First-principles data

Task: estimate the r²SCAN+rVV10 result for P63/mmc Mg(0001)/P6/mmm LaCu2(0001).
Answer: ideal work of separation (W_sep) 1.99 J m-2, shortest nearest-neighbor distance across the interface 2.47 angstrom and work function of Mg minus that of LaCu2 -0.475 eV

Q: What does r²SCAN+rVV10 give for Pnma SrRuO3(010)/Imma SiB3(110) (remark: this method failed a lab check: work of separation)?
A: The ideal work of separation (W_sep) is 3.77 J m-2.

Q: What does r²SCAN+rVV10 give for I4/mmm Na4OI2(001)/Pbcm TlF(100)?
A: The ideal work of separation (W_sep) is 0.184 J m-2, the shortest nearest-neighbor distance across the interface is 3.68 angstrom and the interface dipole Δ is -0.163 eV.

Q: What does r²SCAN+rVV10 with HSE06 band edges give for Pm-3n V3Sb(111)/P63/mmc MoTe2(0001) (remark: this method failed a lab check: a barrier's change between two metals on one substrate)?
A: The Schottky barrier Φ_n is 0.543 eV and the Schottky barrier Φ_p is 0.666 eV.

Task: estimate the r²SCAN+rVV10 result for Fm-3m LaS(100) on Fm-3m Cu(111), fit 2.
Answer: ideal work of separation (W_sep) 1.76 J m-2, shortest nearest-neighbor distance across the interface 2.79 angstrom and work function of LaS minus that of Cu -2.86 eV

Q: What does DFT-r2SCAN give for Al3Pd on amorphous HfO2 (remark: a learned potential made the glass; this method failed a lab check: effective work function on HfO₂)?
A: The effective metal work function is 3.47 eV.

Q: What does r²SCAN+rVV10 give for R-3 MgPdF6(0001)/P63/mmc WSe2(0001)?
A: The ideal work of separation (W_sep) is 0.483 J m-2, the shortest nearest-neighbor distance across the interface is 2.86 angstrom and the interface dipole Δ is 3.15 eV.

Task: estimate the r²SCAN+rVV10 result for Fm-3m YP(100)/P63/mmc InSe(0001) (remark: this method failed a lab check: work of separation).
Answer: ideal work of separation (W_sep) 0.345 J m-2

Q: What does r²SCAN+rVV10 give for I-42d CuBS2(101)/C2/c BiVO4(010)?
A: The ideal work of separation (W_sep) is 0.766 J m-2, the shortest nearest-neighbor distance across the interface is 1.92 angstrom and the interface dipole Δ is -0.156 eV.

Task: estimate the DFT-r2SCAN result for Zr4BN3 (Pm-3m).
Answer: B_0 234 GPa

Task: estimate the r²SCAN+rVV10 result for P42/mnm GeO2(100)/Fm-3m BaO(100).
Answer: ideal work of separation (W_sep) 0.499 J m-2, shortest nearest-neighbor distance across the interface 2.89 angstrom and interface dipole Δ 2.13 eV

Task: estimate the r²SCAN+rVV10 with HSE06 band edges result for I4/mmm TiAl3(101)/C2/c YNbO4(010) (remark: this method failed a lab check: a barrier's change between two metals on one substrate).
Answer: Schottky barrier Φ_n 1.04 eV and Schottky barrier Φ_p 4.14 eV

Task: estimate the r²SCAN+rVV10 result for the 2D heterostructure SnSe2/ZrNI.
Answer: interlayer binding energy 13.5 meV/Å^2, interlayer separation 3.69 angstrom and interface dipole Δ 0.0535 eV

Q: What does r²SCAN+rVV10 give for F-43m ZnS(110)/Cmce BaSiN2(010)?
A: The ideal work of separation (W_sep) is 0.316 J m-2, the shortest nearest-neighbor distance across the interface is 3.36 angstrom and the interface dipole Δ is 1.51 eV.

Q: What does r²SCAN+rVV10 with HSE06 band edges give for Fm-3m ScAs(100) on I41/amd ThCl4(001), fit 2 (remark: this method failed a lab check: a barrier's change between two metals on one substrate)?
A: The Schottky barrier Φ_n is 1.14 eV and the Schottky barrier Φ_p is 3.94 eV.

Q: What does r²SCAN with HSE06 band edges give for IrGe on top of SiGe(110)?
A: The Schottky barrier Φ_n is 0.856 eV and the Schottky barrier Φ_p is 0.178 eV.

Q: What does r²SCAN+rVV10 with HSE06 band edges give for Pm-3m YMg(100) on I4mm BaSrTi2O6(110) [perovskite (100)] (remark: this method failed a lab check: a barrier's change between two metals on one substrate)?
A: The Schottky barrier Φ_n is 0.0168 eV and the Schottky barrier Φ_p is 3.29 eV.

Q: What does r²SCAN+rVV10 with HSE06 band edges give for Fm-3m K2S(110)/F-43m InP(110)?
A: The E_v(K2S) - E_v(InP) is -1.19 eV and the E_c(K2S) - E_c(InP) is 0.783 eV.

Q: What does r²SCAN+rVV10 give for Pbcn W2C(101)/P63/mmc InSe(0001)?
A: The shortest nearest-neighbor distance across the interface is 2.56 angstrom and the interface dipole Δ is -0.648 eV.

Q: What does DFT-r2SCAN give for alpha-alumina?
A: The magnetization M is 0.00 μB per atom.

Task: estimate the r²SCAN+rVV10 result for P-6m2 MoC(11-20) on P6/mmm YCo5(0001).
Answer: ideal work of separation (W_sep) 4.43 J m-2, shortest nearest-neighbor distance across the interface 1.95 angstrom and work function of MoC minus that of YCo5 -0.161 eV

Q: What does r²SCAN+rVV10 give for F-43m VFeSb(110)/F-43m InP(110)?
A: The ideal work of separation (W_sep) is 2.39 J m-2, the shortest nearest-neighbor distance across the interface is 2.19 angstrom and the interface dipole Δ is -0.0793 eV.

Task: estimate the r²SCAN+rVV10 with HSE06 band edges result for P-3m1 SnS2(0001)/Pbam Bi2Al4O9(010).
Answer: E_v(SnS2) - E_v(Bi2Al4O9) -0.876 eV and E_c(SnS2) - E_c(Bi2Al4O9) -2.45 eV

Q: What does r²SCAN+rVV10 give for Pm-3m HfRu(110) on P4/mbm V3B2(100), fit 3?
A: The ideal work of separation (W_sep) is 4.71 J m-2, the shortest nearest-neighbor distance across the interface is 2.13 angstrom and the work function of HfRu minus that of V3B2 is 0.355 eV.